Calculated properties

[PBEsol on HSE06 geometries] α-quartz SiO2 (space group P3221), B on Si's site next to Ge on Si's site, charge 0, spin 1/2, about C1 symmetry, nucleus: Si with 4 O at 1.61 to 1.62 Å, 3.65 Å from the atom with the most spin (remark: the isotropic part lacks core polarization): Fermi-contact hyperfine coupling a for silicon-29 = 1.75 MHz, axial component b of the ²⁹Si hyperfine tensor (A∥ = a + 2b) = -0.34 MHz
[HSE] diamond cubic Si, substitutional Cu (Cu_Si) (remark: this method missed its lab check on levels): ZPL (e⁻ capture at q = 0) = 0.63 eV, lattice relaxation energy for electron capture by the 0 charge state = 0.20 eV, avg. phonon energy (e⁻ capture at q = 0) = 37 meV, lower bound on the HR factor for electron capture at charge 0 = 5.4, classical barrier for nonradiative electron capture in the 0 charge state = 0.24 eV, emission peak energy for radiative electron capture in charge state 0 = 0.43 eV
[PBEsol (partly with r2SCAN force constants) + T-matrix and Boltzmann transport] α-Al2O3 (space group R-3c), N on O's site, charge -1, no free-carrier scattering, 1e20 defects/cm³ (remark: the same calculation in r2SCAN missed its lab check on dopants that give free carriers): mode-averaged phonon scattering rate at 2 THz due solely to defect-induced mass disorder = 0.00042 ns⁻¹, mode-averaged phonon scattering rate at 3 THz due solely to defect-induced mass disorder = 0.0021 ns⁻¹, mode-averaged phonon scattering rate at 4 THz due solely to defect-induced mass disorder = 0.0067 ns⁻¹, mode-averaged phonon scattering rate at 6 THz due solely to defect-induced mass disorder = 0.037 ns⁻¹, mode-averaged phonon scattering rate at 8 THz due solely to defect-induced mass disorder = 0.083 ns⁻¹, mode-averaged phonon scattering rate at 12 THz due solely to defect-induced mass disorder = 2.4 ns⁻¹
[r2SCAN on HSE06 geometries] InGaZnO4 (space group P2/m), N–Ga defect pair (N_O–Ga_Zn), Ga and Zn ordered in rows, charge +1, spin 1/2, on the O site with 2 Ga and 2 Zn at a mean 2.03 Å, about Cs symmetry, nucleus: O with 2 Ga at 1.89 to 2.17 Å and 2 Zn at 1.96 to 1.99 Å, 2.79 Å from the atom with the most spin, mean of 2 alike (remark: in a test radical the isotropic part was over 25% off the all-electron value): ¹⁷O isotropic hyperfine coupling constant = -10.3 MHz, ¹⁷O anisotropic hfi parameter (A∥ − a)/2 = -6.08 MHz